First-principles data

defect chalcopyrite Al$_{2}$CdS$_{4}$ (#82) by a photodiode's simulation (drift-diffusion, with HSE06's gap and AMSET on r²SCAN's bands) → photodiode f$_{3dB}$ 13.16 GHz, efficiency-bandwidth product 13.16 GHz, saturation current density J$_{sat}$ 982.0 A/cm², QE at 213 nm 100 %
orthorhombic perovskite TiCaO$_{3}$ by Boltzmann equation in r²SCAN → fractional contribution of intermode tunnelling to κ$_{ph}$ at room temperature from the phonon Boltzmann equation in r2SCAN 40.55 %, r2SCAN Boltzmann-transport lattice thermal conductivity anisotropy (highest/lowest direction) at room temperature 1.12, lattice thermal conductivity along the least conductive direction at room temperature (BTE, r2SCAN) 3.09 W/(m K), mean relative phonon linewidth at room temperature (BTE, r2SCAN) 6.29 %, orientationally averaged κ$_{lat}$ at room temperature from r2SCAN 3.22 W/(m K); vs observed: thermal conductivity 0.0473 W/(cm K) (317.8 K)
Ga$_{7}$CdBa$_{2}$ (#115) by r²SCAN → London magnetic penetration depth of the defect-free crystal (r2SCAN plus any SOC correction) 59 nm, clean-limit coherence length (r2SCAN, with any SOC correction) 5587 nm, r2SCAN λ⟨ω²⟩ with spin-orbit correction where applied 79 meV², electron-phonon-coupling-weighted log-average phonon energy 12.1 meV
RuNiLaSrO$_{6}$ (#7) by r²SCAN (remark: without scattering by spins) → κ$_{lat}$ along the a axis at room temperature from the phonon Boltzmann equation in r2SCAN 4.10 W/(m K), component of the lattice thermal conductivity tensor along b at room temperature (DFT-r2SCAN, BTE) 3.61 W/(m K), lattice contribution to the c-axis thermal conductivity at room temperature from Boltzmann transport theory at the r2SCAN level 4.14 W/(m K), average lattice thermal conductivity κ$_{L}$ at room temperature without isotope scattering (Boltzmann transport equation, r2SCAN) 3.97 W/(m K), lattice thermal conductivity along the most conductive direction at room temperature (BTE, r2SCAN) 4.17 W/(m K)
LiMn$_{2}$P$_{3}$O$_{11}$ (#5) by HSE06 → computed energy gap 2.78 eV
Sn$_{3}$Zr$_{5}$O (#193) by r²SCAN → lowest principal value of ρ$_{e}$-ph at room temperature from the r2SCAN functional 36.90 μΩ-cm
MoTa$_{8}$(110) surface (#139) by r²SCAN → surface energy γ 2.62 J m⁻²
Pd$_{7}$Se$_{4}$ (#18) by r²SCAN+rVV10 → rigidity modulus 30 GPa, modulus of elasticity 85 GPa
Ti3NbC4 (R-3m) by r²SCAN+rVV10 → net magnetization 0.00 μ_B/atom
BiSr$_{4}$NTe (#107) by r²SCAN+rVV10 → ΔE$_{f}$ -1.34 eV atom⁻¹
A15 Ti3Hg (Pm-3n) by r²SCAN, for the best-conducting or the mean polarisation (remark: above a zero of ε1 at 0.20 eV that is too damped to count) → lowest plasmon energy (best-conducting or mean polarization) 6.56 eV
MoLuO$_{4}$ (#2), temperature: 300 by HSE06 → κ$_{L}$ along c at room temperature (HSE06, phonon BTE) 5.75 W/(m K)
RuInCa$_{2}$O$_{6}$(11$\bar{1}$) surface (#12) by r²SCAN → surface energy γ 1.27 J m⁻²
Bi$_{5}$Se$_{8}$(100) surface (#216) by r²SCAN+rVV10 → surface energy γ 0.25 J m⁻²
Ti$_{3}$ON (#161) by GGA-PBEsol → electron-phonon-coupling-weighted log-average phonon energy 32.8 meV, clean-limit London penetration depth 80 nm, ξ$_{0}$ (clean limit) 39 nm, superconducting gap variation over the Fermi surface 20 %, λ⟨ω²⟩ 964 meV²
ZnSiAsP (I212121), temperature: 300, mass of: Si, mass: 72.6 by Boltzmann equation in the hybrid HSE06, with Si's mass set to 72.6 → relative coherence contribution to the lattice thermal conductivity at room temperature (BTE, HSE06, mass of one element modified) 0.00 %, proportion of heat-carrying phonon scattering due to 4-phonon interactions at room temperature (Peierls-Boltzmann equation, HSE06 hybrid functional, one element assigned a different mass) 7.0 %, Λ$_{50}$% of κ$_{L}$ accumulation (300 K, BTE, HSE06, one element's mass changed) 280.5 nm, κ$_{lat}$(300 K) along the a axis from the BTE with HSE06 force constants and mass substitution on one element 21.90 W/(m K), κ$_{ph}$,b (300 K, HSE06 BTE, modified mass for one atomic species) 22.30 W/(m K), κ$_{ph}$ parallel to c at room temperature from the Peierls–Boltzmann equation at the HSE06 level, with one element assigned a different mass 22.67 W/(m K)
Zr$_{2}$Hf$_{2}$O (#123) by Eliashberg theory (on r²SCAN's linear response, with PBEsol's spin-orbit correction) → r2SCAN λ⟨ω²⟩ with spin-orbit correction where applied 156 meV², ω$_{log}$ (r2SCAN, with any SOC correction) 15.4 meV
AlNaF$_{4}$ (#63) by r²SCAN → bulk elastic modulus 74 GPa
SnAl$_{3}$Ca$_{2}$ (#166) by r²SCAN → ratio of the two largest principal plasma energies (smaller/larger) 0.97, solar absorptivity of a planar surface 35 %, daylight transmittance at a film thickness of 200 nm 0.00 %, −ε′/ε″ (555 nm) 0.38, R at 555 nm 58 %, polarization contrast in reflectance at 555 nm 13 points
W$_{3}$Ti (#225) by Eliashberg theory (on r²SCAN's linear response, with PBEsol's spin-orbit correction) → r2SCAN λ⟨ω²⟩ with spin-orbit correction where applied 180 meV², ω$_{log}$ (r2SCAN, with any SOC correction) 18.3 meV
beta-PtO$_{2}$ by r²SCAN → ΔE$_{f}$ -0.62 eV atom⁻¹; vs observed: PtO2 (phase not stated): formation enthalpy -134 kJ/mol (298 K)
Ca2FeCrO5 (Pnma) by r²SCAN+U with the gap of HSE06, with independent particles → 248 nm k value of the film 0.36, film n at 248 nm 2.50
α-CsSb (P212121) by HSE06 → computed energy gap 1.09 eV; vs observed: band gap 0.8 eV
RbMnTe2 (I-4m2), (114) surface by r²SCAN → surface energy γ 0.13 J m⁻²